NiIr7 (I4/mmm) was studied in MACE-MPA-0 (machine-learned potential), where its lowest zone-center optical phonon frequency (negative if imaginary) equals 100.5 cm⁻¹. Within DFT (PBEsol), AgNaSe (No. 67) is found to have a lowest zone-center optical phonon frequency (negative if imaginary) of 38.93 cm⁻¹. AuBaMgSi$_{2}$ (No. 119) was studied in DFT (PBEsol), where its lowest zone-center optical phonon frequency (negative if imaginary) equals 73.77 cm⁻¹. Within PET-OMat-S (machine-learned potential), Cu$_{5}$Mn (No. 65) is found to have a lowest zone-center optical phonon frequency (negative if imaginary) of 145.0 cm⁻¹. AgReO4 (I41cd) was studied in PBE0 (remark: doubtful: the cell isn't fully relaxed), where its lowest zone-center optical phonon frequency (negative if imaginary) equals 18.82 cm⁻¹. Within r2SCAN meta-GGA, BaHf$_{2}$O$_{6}$Sr (No. 160) (remark: doubtful) is found to have a lowest zone-center optical phonon frequency (negative if imaginary) of -113.1 cm⁻¹. Within MACE-MPA-0+D3(BJ) (machine-learned potential), C$_{10}$H$_{10}$Cl$_{4}$N$_{2}$Pt (No. 12) (under 2 GPa) is found to have a lowest zone-center optical phonon frequency (negative if imaginary) of 53.69 cm⁻¹. Within vdW-DF-C09, GaO$_{3}$Y (No. 221) is found to have a lowest zone-center optical phonon frequency (negative if imaginary) of -152.2 cm⁻¹. Within DFT (PBEsol), SrMg2As2O8 (P-3) is found to have a lowest zone-center optical phonon frequency (negative if imaginary) of 56.60 cm⁻¹, an ε$_{∞}$ (isotropic average) of 2.682, a direction-averaged n(0) of 1.638 and a birefringence (n$_{e}$ − n$_{o}$) of -0.003. MnCdAl2 (I4/mmm) was studied in MACE-MPA-0 (machine-learned potential) (remark: not the ground state), where its lowest zone-center optical phonon frequency (negative if imaginary) equals 90.32 cm⁻¹. Ag$_{5}$Pd$_{4}$ (No. 71) was studied in MACE-MPA-0 (machine-learned potential), where its lowest zone-center optical phonon frequency (negative if imaginary) equals 62.83 cm⁻¹. Within CHGNet 0.3.0 (machine-learned potential), AlCu$_{2}$MnO$_{4}$ (No. 164) is found to have a lowest zone-center optical phonon frequency (negative if imaginary) of -524.1 cm⁻¹. IrMnNiV (No. 47) was studied in DFT (PBEsol) (remark: doubtful), where its lowest zone-center optical phonon frequency (negative if imaginary) equals 153.7 cm⁻¹. Within MACE-MPA-0 (machine-learned potential), YCoZn4 (F-43m) is found to have a lowest zone-center optical phonon frequency (negative if imaginary) of 73.58 cm⁻¹. LaGa2 (P6/mmm) (+2% uniaxial strain along [1-100]) was studied in HSE06 hybrid DFT, where its lowest zone-center optical phonon frequency (negative if imaginary) equals 60.83 cm⁻¹. Within DFT (PBEsol), BeCa$_{3}$N$_{2}$O (No. 123) is found to have a lowest zone-center optical phonon frequency (negative if imaginary) of 126.0 cm⁻¹. Within r2SCAN meta-GGA, AuCaCdLa (No. 216) is found to have a lowest zone-center optical phonon frequency (negative if imaginary) of 46.31 cm⁻¹. GeLi$_{3}$Mg$_{4}$ (No. 166) was studied in PET-MAD-S 1.6 (machine-learned potential), where its lowest zone-center optical phonon frequency (negative if imaginary) equals 89.14 cm⁻¹. Hf3In (P63/mmc) was studied in optB86b-vdW, where its lowest zone-center optical phonon frequency (negative if imaginary) equals 74.06 cm⁻¹, its reflectance at 589 nm equals 51.58 %, its index of refraction at 589 nm equals 3.028, its extinction coefficient at 589 nm equals 2.965, its index of refraction at 193 nm equals 1.658 and its extinction coefficient at 193 nm equals 2.133. Hg$_{2}$Mn$_{2}$SeTe$_{3}$ (No. 156) was studied in MACE-MPA-0 (machine-learned potential), where its lowest zone-center optical phonon frequency (negative if imaginary) equals 23.63 cm⁻¹. Within PET-OMat-S+D3(BJ) (machine-learned potential), C$_{12}$H$_{6}$Se$_{6}$ (No. 15) (under 2 GPa) is found to have a lowest zone-center optical phonon frequency (negative if imaginary) of 42.35 cm⁻¹. Within MACE-MPA-0 (machine-learned potential), ordered NiGe$_{1.5}$Si$_{0.5}$ (No. 39) is found to have a lowest zone-center optical phonon frequency (negative if imaginary) of 89.06 cm⁻¹. Within PET-OMAD-S (machine-learned potential), AlGa$_{4}$In$_{3}$N$_{8}$ (No. 6) is found to have a lowest zone-center optical phonon frequency (negative if imaginary) of 69.32 cm⁻¹. Within PET-OMat-S (machine-learned potential), AuBaBiSe$_{3}$ (No. 11) is found to have a lowest zone-center optical phonon frequency (negative if imaginary) of 21.26 cm⁻¹.